Simulation summary

An O atom (bonded to 3 In and 1 Zn; 3.79 Å from the defect) at interstitial H (charge +1; as a hydroxyl; nearest metals Zn at 2.3 Å, In at 2.7 Å, Zn at 2.7 Å, Zn at 2.8 Å and In at 2.8 Å) in a-InZnO (In:Zn = 1:3) was studied in LAK on r2SCAN geometries (remark: such values missed their lab check; a learned potential made the glass), where its ¹⁷O quadrupolar coupling constant C_Q equals 4.00 MHz.
Al₃Ta with an amorphous structure (from a melt-quench simulation) was studied in PBEsol (remark: a learned potential made the glass), where its min. Ta–Ta NN distance equals 2.56 Å, its minimum Ta–Al pair distance r_min equals 2.58 Å and its min. Al–Al NN distance equals 2.50 Å.
Ag substituting for one Al atom at a depth of 1.1 Å in Al-terminated Al₃Ti(110) was studied in rev-vdW-DF2 (remark: this method missed its lab check on pure metals), where its substitutional energy of Ag at the Al site (μ_Ag and μ_Al from the pure solids) equals 0.96 eV and its segregation energy relative to the equivalent site 4.0 Å below the surface (negative if this site is favored) equals -0.45 eV.
A surface Ir atom (bonded to 9 Ir, and to I and Hf of the adsorbate; 1.2 Å below the adsorbate-free surface's top heavy atom) beside reacted HfI4 (split into HfI3 (on Ir and O) and I (on Ir)) on 0.25 ML O(fcc)/Ir(111)-(2×2) (surface coverage 0.98 nm⁻²) was studied in r2SCAN on r2SCAN+rVV10 geometries (remark: other products may be lower), where its net Bader charge of the iridium atom in the ground state equals -0.06 e and its Bader charge on Ir in the core-hole state, including the charge of the hole equals -0.21 e.
The band of the Si-H stretch of SiH bonded to three Si (the lower in wavenumber of 2 such; one mode per cell) at the reacting site after the step Si-H* + SiMe3(NMe2) → Si-SiMe3* + HNMe2 on H-terminated Si(111) (one H per surface Si atom) (1.2 nm² surface cell) was studied in PBEsol (remark: the product may have lower forms), where its avg. bond length (stretching bonds) equals 1.511 Å.
the gas-phase reaction Cu(thd)2 + H2 → CuH(thd) + Hthd (thd: 2,2,6,6-tetramethyl-3,5-heptanedionato) was studied in PBE0-D3(BJ) (remark: not checked against measurements; the saddle lies below the separated products; oxidative addition wasn't searched), where its one-step activation enthalpy at 298 K relative to the separated reactants equals 115.3 kJ/mol and its entropic term ΔS‡ of the one-step barrier at 298 K and 1 bar, measured from separated reactants equals -105 J/(mol K).
The impurity-diffusion jump of one nickel atom into a neighboring ruthenium vacancy in Ru (P6₃/mmc) (migration path of 2.7 Å, initial-to-final site vector (1, 1, 0) in crystal coordinates) was studied in r2SCAN + a wind-force scattering model (remark: this method missed its lab check; its sign is often wrong in transition metals), where its electron-wind coefficient K = Z*_wind ρ for current along the jump (negative for a push along the electron flow) equals -24 micro-ohm cm.
e + TaO₂Br → O + TaOBr+ + 2e (dissociative ionization, gas phase) was studied in r2SCAN-D4//ωB97X-D3(BJ) (remark: not checked against measurements), where its 0 K thermochemical threshold energy equals 14.87 eV.
the bond-breaking step that turns adsorbed CH₃CH(CH₃)NCCH₃ into adsorbed CH₃CH(CH₃)NCCH₂ plus hydrogen adatom on Ni/Si-terminated NiSi(111) was studied in rev-vdW-DF2 (remark: not checked against measurements), where its reaction energy with each species adsorbed separately equals 0.02 eV.
MoO2Cl2 adsorbed on a full inhibitor layer of CF3COOH (bound by CF3COOH → C2O2F3* + ½ H2; 5.6 per nm²), less one molecule per cell, on clean (100)-oriented TiN surface (1.78 nm² supercell, gas pressure 10 Pa) was studied in transition-state theory on rev-vdW-DF2//r2SCAN+rVV10 (remark: not checked against measurements; with estimated vibrations), where its lg θ_eq for molecular adsorption at 400 °C, with no reactions considered equals -5.8.
gaseous SnMe3(Me-amd) (name: (N,N'-dimethylacetamidinato)trimethyltin) was studied in binary-encounter-Bethe (BEB) theory on Hartree-Fock orbitals with an ωB97M-V threshold (remark: not checked against measurements), where its total electron ionization cross section at 8 eV equals 0.110 Å², its total electron ionization cross section at 10 eV equals 0.568 Å², its total electron ionization cross section at 12 eV equals 1.56 Å², its total electron ionization cross section at 15 eV equals 3.72 Å², its total electron ionization cross section at 20 eV equals 9.71 Å² and its total electron ionization cross section at 30 eV equals 18.4 Å².
An O atom (bonded to 3 In; 2.95 Å from the defect) at interstitial H (charge +1; as a hydroxyl; nearest metals Ga at 2.5 Å, In at 2.7 Å, Ga at 2.9 Å, Ga at 3.2 Å and In at 3.2 Å) in a-InGaO (In:Ga = 3:1) was studied in LAK on r2SCAN geometries (remark: such values missed their lab check; a learned potential made the glass), where its ¹⁷O quadrupolar coupling constant C_Q equals 3.49 MHz.
Within LDA + Landauer transport, the Σ5 (210)[001] symmetric tilt grain boundary in fluorite CoSi2 (remark: the same calculation in r2SCAN missed its lab check on pure metals' clean boundaries; a lower structure may exist; its magnetic state is unsure) is found to have a RA of the spin-up channel alone of 9.51 fΩ m² and a spin-down RA product of 9.51 fΩ m².
Within B3LYP-D4/C-PCM with no outer waters, [Ru(C₈H₅O₄)(OH)(H₂O)₄]+ (solvent: water) (octahedral, doublet, ligand bound by 1 carboxyl O, protonated at carboxyl O; ligand, in any protonation state: phthalate) is found to have a ruthenium–carboxyl oxygen bond length of 2.026 Å, a d(Ru–OH) of 1.924 Å, a shortest Ru–OH2 bond length of 2.097 Å and a d_max(Ru–OH2) of 2.136 Å.
An O atom (bonded to 2 In and 2 Zn; 3.49 Å from the defect) at an O vacancy (charge +2; the missing O was bonded to 4 Zn; nearest metals Zn at 1.7 Å, Zn at 2.1 Å, Zn at 2.9 Å, Zn at 2.9 Å and Zn at 3.0 Å) in a-InZnO (In:Zn = 1:5) was studied in HSE06 on r2SCAN geometries (remark: such values missed their lab check; a learned potential made the glass), where its ¹⁷O quadrupolar coupling constant C_Q equals 1.99 MHz.
Within scalar-relativistic r2SCAN, the Cs–Hf pair (neutral atoms, isolated) (state: lowest found, ratio: interaction energy / unscreened nuclear repulsion energy) (remark: not checked against measurements) is found to have a Coulomb screening factor for atoms 0.9 Å apart of 0.00757, a Coulomb screening factor for atoms 1 Å apart of 0.00544 and a Coulomb screening factor for atoms 1.1 Å apart of 0.00394.
Within rev-vdW-DF2, CH₃Cl* on the Si-terminated RhSi(011) surface (MnP structure type, axes b < a < c) is found to have a closest Cl(ads)–Si(surf) contact of 2.67 Å, a maximum C–H bond distance in the adsorbate of 1.10 Å and a C–Cl bond distance in the adsorbate of 1.81 Å.
Within PBEsol, Mg/O co-substituted wurtzite AlN (2.08% of cation sites Mg, 2.08% of anion sites O) (zero external stress, random alloy modelled by one Al₄₇MgN₄₇O SQS) is found to have an ε_11^S (static, ⊥ c) of 8.23 and a c-axis static dielectric constant, strain-clamped of 9.83.
Within HSE06 (partly with r2SCAN force constants) + T-matrix and Boltzmann transport, O-site P in α-Al₂O₃ (R3̄c) (q = +5, P relaxed into a vacancy–P_i-like complex, phonon–electron scattering omitted, n_def = 1 × 10^20 cm^-3, directional avg.) (remark: the same calculation in r2SCAN missed its lab check on dopants that give free carriers; the defect's scattering is probably a little low) is found to have a lattice thermal conductivity κ_L at 200 K of 34.6 W/m-K, a lattice thermal conductivity κ_L at 400 K of 17.7 W/m-K and a lattice thermal conductivity κ_L at 600 K of 12.8 W/m-K.
A Ge vacancy in diamond-cubic Ge (Fd3̄m) (net magnetization 1 μB (q = -1), 2 μB (q = -2), metastable geometry for q = -1) was studied in DD-r2SCAN (remark: the spin is unsure; depends on the cell's size; the carrier changes its orbital on the way; such barriers missed their lab check, and real ones can be far lower), where its Marcus barrier for electron capture in charge state -1 equals 0.81 eV and its Marcus barrier for hole capture in charge state -2 equals 0.68 eV.
Methoxo(methyl)bis(methylcyclopentadienyl)hafnium adsorbed on model SiOCH: methylated a-SiO₂, 2.8 Si-CH₃ nm⁻², 1.4 OH nm⁻² (surface cell area 1.45 nm²) was studied in transition-state theory on HSE06-D3(BJ)//r2SCAN+rVV10 (remark: not checked against measurements; one patch of a glass that a learned potential made; the slab may have a lower form), where its Arrhenius E_a for molecular desorption at 250 °C equals 1.10 eV, its log10 of the molecular desorption rate constant in s⁻¹ at 150 °C equals 7.2, its log10 of the molecular desorption rate constant in s⁻¹ at 250 °C equals 9.8, its log10 of the molecular desorption rate constant in s⁻¹ at 350 °C equals 11.5 and its log10 of the molecular desorption rate constant in s⁻¹ at 450 °C equals 12.7.
Within transition-state theory on RPBE with PBEsol's prefactor, a lone rhodium adatom at an A step on Rh(111) whose edge has aluminum in every second site (remark: the same calculation in r2SCAN+rVV10 missed its lab check on barriers; the added element's arrangement is assumed) is found to have a periphery-diffusion hopping rate per path along the foot of the step at 25 °C of 0.30 s⁻¹, a periphery-diffusion hopping rate per path along the foot of the step at 100 °C of 140 s⁻¹, a periphery-diffusion hopping rate per path along the foot of the step at 250 °C of 150000 s⁻¹ and a periphery-diffusion hopping rate per path along the foot of the step at 400 °C of 6.9e+06 s⁻¹.
Within optB88-vdW//rev-vdW-DF2, the reaction SiH2CH3* → CH3* + SiH2* on Mo(110) (remark: the same calculation in rev-vdW-DF2 missed its lab check) is found to have an intrinsic activation energy of the surface step, from the adsorbed reactant of 1.06 eV.
gas-phase H₂O⁺ formation via e⁻ + TaCl₅(OH₂) → TaCl₅ + H₂O⁺ + 2e⁻ was studied in PBE0-D3(BJ)//ωB97X-D3(BJ) (remark: not checked against measurements), where its 0 K thermochemical threshold energy equals 13.09 eV.
Within PBEsol ΔSCF on r2SCAN+rVV10 geometries, a Hf atom (in C3H8HfN; bonded to N, and to 3 O of the surface) of the adsorbed product of the step O-H* + (O)2Hf(NEtMe)2* → (O)3Hf(NEtMe)* + HNEtMe (earlier: Hf(NEtMe)4 binds at O-H and loses NEtMe as HNEtMe, then the grafted group loses NEtMe as HNEtMe to another O-H) on HfO₂(1̄11) (monoclinic, hydroxylated, 2.3 terminal OH nm⁻² + 2.3 bridging OH nm⁻²) (surface coverage 0.76 nm⁻²) (remark: its lab check passed, but had no case like this; its calibration, in a metal, may not carry over; the product may have lower forms; less sure for a transition metal in a compound) is found to have a binding energy E_b of the hafnium 4f7/2 level with respect to the vacuum level of the surface without adsorbates (calibrated to one measured line) of 20.55 eV.
Within scalar-relativistic ωB97M-V, the In–Ta pair (neutral atoms, isolated) (lowest state found, referenced to the free atoms) (remark: not checked against measurements; lacks spin-orbit coupling, which matters here) is found to have a two-body interaction energy at 1.1 Å separation of 173.7 eV, a two-body interaction energy at 1.2 Å separation of 114.3 eV, a two-body interaction energy at 1.3 Å separation of 75.90 eV, a two-body interaction energy at 1.4 Å separation of 50.76 eV, a two-body interaction energy at 1.5 Å separation of 34.16 eV and a two-body interaction energy at 1.6 Å separation of 23.04 eV.
Within RPBE, MeSH adsorbed on bare β-Mo2N(001) (non-dissociative adsorption, θ = 0.69 nm⁻²) (remark: the same calculation in r2SCAN+rVV10 missed its lab check; the surface is metastable, as it has a lower form; at best metastable, as a reacted form is lower in r2SCAN+rVV10) is found to have an E_ad (negative values indicate attraction to the surface) of -0.54 eV.
Within r2SCAN + Boltzmann transport with a constant mean free path, Ca₅Au₂ (C2/c) (r2SCAN-relaxed structure, b < c < a) (remark: this method missed its lab check; the mean Hall coefficient's sign depends on the scattering that is assumed; the bands' parts of the mean Hall coefficient nearly cancel, so unequal scattering could change even its sign) is found to have an orientation-averaged normal Hall coefficient at 295 K (low field, negative for n-type conduction) of 0.003 ×10⁻¹⁰ m³/C.
Within r2SCAN+rVV10 on rescaled rev-vdW-DF2 geometries, W in place of one Mo atom 0.6 Å below the Si-terminated Mo3Si(110) surface (remark: the same calculation in rev-vdW-DF2 missed its lab check on pure metals) is found to have a substitutional energy of W at the Mo site (μ_W and μ_Mo from the pure solids) of 0.42 eV and a segregation energy relative to the equivalent site 4.1 Å below the surface (negative if this site is favored) of 0.05 eV.
Within r2SCAN ΔSCF on HSE06 geometries, an O atom (bonded to 1 H at 1.00 Å and 2 Al at 1.77 to 1.80 Å; bonded to the added H; 1.2 Å into the amorphous Al2O3 from the interface) at interstitial H (charge +1; 0.4 Å into the amorphous Al2O3 from the interface) in a stack of Al₂O₃ on SiO₂ (both amorphous) (remark: atoms' shifts narrowly missed their lab check; one small model of the interface) is found to have an O 1s chemical shift from the average binding energy in the bulk-like region of the amorphous Al₂O₃ in the absence of the defect of 2.63 eV.
The model's 43 O atoms bonded to four Hf in the monoclinic HfO2(001) in a stack of TaN(001)/m-HfO₂(001)/TaN(001) MIM structure was studied in PBEsol on r2SCAN geometries (remark: atoms' shifts narrowly missed their lab check; one small model of the interface; the stack has a lower, rebuilt form; the shift's zero is unsure by a few tenths of an eV), where its mean O 1s binding energy shift in the initial-state approximation with respect to the average line position in monoclinic HfO₂(001) at 3 to 5.5 Å from the metal equals 0.27 eV, its min. initial-state O 1s BE shift vs. the mean line in m-HfO₂(001) at 3–5.5 Å from the metal equals -0.16 eV and its max. initial-state O 1s BE shift vs. the mean line in m-HfO₂(001) 3–5.5 Å from the metal equals 0.60 eV.
Within transition-state theory on optB88-vdW//r2SCAN+rVV10, the reaction MoCl5 → MoCl4* + Cl* at a full inhibitor layer of benzotriazole (bound by benzotriazole → C6H5N3*; 2.0 per nm²), less one molecule per cell, on clean (110) surface of tungsten (1.48 nm² supercell, gas pressure 10 Pa) (remark: not checked against measurements; with estimated vibrations) is found to have an activation energy for reaction out of the adsorbed state from the Arrhenius equation at 400 °C of 0.27 eV, a log10 k_fwd (k_fwd in s⁻¹, adsorbed reactant) at 400 °C of 11.2, a log10(k_rev/s⁻¹) at 400 °C of 11.5 and a log10 of the one-way (forward) rate per site in s⁻¹ at 400 °C, with no reverse reaction of 4.1.